Simulation summary

platinum cluster (n = 3) on a monolayer WS2 support, lowest flat-lying form
functional: r2SCAN+rVV10
closest Pt···Pt contact within the cluster: 2.54 Å
min. distance to a surface sulfur atom: 2.18 Å
cluster net charge from Bader analysis: -0.02 e
sum of the Hirshfeld spin moments of the cluster atoms: 1.8 Bohr magnetons
adhesion energy relative to the free cluster frozen in its supported geometry (positive = bound): 2.96 eV

amorphous In-Ga-Zn oxide (In:Ga:Zn = 2:1:1), O atom (neighbours Zn at 1.94 Å (which has 4 O), In at 2.07 Å (5 O), In at 2.19 Å (6 O), Ga at 2.32 Å (5 O)), defect-free, quenched sample 1
functional: r²SCAN
remark: not checked against measurements; a learned potential made the glass
initial-state contribution to the O 1s binding energy shift from the average over O atoms in the defect-free film: -0.28 eV

gas-phase reaction [CdBr2]2 → 2 CdBr2
functional: CCSD(T)//PBE0-D3(BJ)
remark: not checked against measurements
heat of dissociation at 298 K: 87.1 kJ/mol

an isolated pair of neutral Ge and Rb atoms, lowest electronic state found, spin-unrestricted
functional: scalar-relativistic r2SCAN
net number of unpaired electrons at 1.3 Å: 1
net number of unpaired electrons at 1.4 Å: 1
net number of unpaired electrons at 1.5 Å: 1
net number of unpaired electrons at 1.6 Å: 1
net number of unpaired electrons at 1.8 Å: 1
net number of unpaired electrons at 2 Å: 1

isolated neutral Mg–I atom pair, lowest electronic state found, relative to the separate atoms
functional: scalar-relativistic r2SCAN
remark: not checked against measurements
E_int at R = 0.5 Å: 1214.2 eV
E_int at R = 0.6 Å: 717.5 eV
E_int at R = 0.7 Å: 446.5 eV
E_int at R = 0.8 Å: 276.2 eV
E_int at R = 0.9 Å: 173.0 eV
E_int at R = 1 Å: 111.9 eV

formation of [La(NH2OH)(H2O)7]³⁺ from [La(H2O)9]³⁺ and NH2OH in aqueous solution with release of 2 H2O, ligand, in any protonation state: hydroxylamine
functional: ωB97M-V/SMD//B3LYP-D4 with 12 explicit outer waters
remark: this method missed its lab check; the method's mean absolute error on like measurements is 1.8 log units
decadic logarithm of the complexation constant at 25 °C: 1.6
standard Gibbs energy of reaction (Δ_rG°) at 25 °C: -9.3 kJ/mol

thermal ALD of Rh on the Rh(111) surface from alternating pulses of [RhCl(CO)2]2 and HCHO, doses: 10 Pa for 2 s then 100 Pa for 10 s, with 5 s purges
functional: a mean-field microkinetic model on rev-vdW-DF2 (worse than guessing on published processes)
remark: this model missed its lab check; the model has no sink for the precursor's carbon, so any that stays limits growth; no sign that the precursor is stable; the film may be impure
ALD process window, max. temperature (50–400 °C scanned): 275 °C

TiO2 in the rutile structure, (001) film at -1% biaxial strain, space group P42/mnm
functional: G0W0@PBEsol on r2SCAN+rVV10 geometries
remark: not checked against measurements
computed bandgap: 3.6 eV

the reaction CNC(CH2)NC* → CH2CNC* + CN* on Co/Si-terminated CoSi(100)
functional: rev-vdW-DF2
transition-state N–C bond length for the bond being broken: 2.01 Å
modulus of the imaginary harmonic frequency of the transition structure on a rigid slab: 304 1/cm
net Bader charge of the adsorbate at the transition state: -1.11 e
ZPE difference between transition state and initial state: -0.10 eV

gas-phase ion-pair formation e⁻ + Mo(O)Et → MoO⁻ + C2H5⁺ + e⁻
functional: ωB97M-V//ωB97X-D3(BJ)
remark: not checked against measurements; a ground state's spin is unsure
0 K thermochemical limit for the reaction: 9.51 eV

β-Si3N4(0001) with 6.0 NH2 and 6.0 NH per nm², etch step (*N)2(*NH)SiBr + HF(g) → (*N)2(*NH)SiF + HBr(g) (HF replacing Br), 1.50 nm² cell
functional: r2SCAN+rVV10
highest occupied level of the slab relative to the vacuum level before reaction: -4.57 eV
pre-reaction lowest unoccupied energy level of the slab with respect to vacuum: -0.64 eV
change in outward dipole moment per cell from the initial surface to the transition state: -0.71 e Å

Si-doped wurtzite AlN with Si on 6.25% of cation sites and charge-compensating vacancies on 2.08% of cation sites, (0001) film at 0% biaxial strain, one quasi-random Al44Si3N48 cell
functional: GGA-PBEsol
remark: not checked against measurements
unit-cell edge length a: 3.104 Å
lattice parameter c: 4.976 Å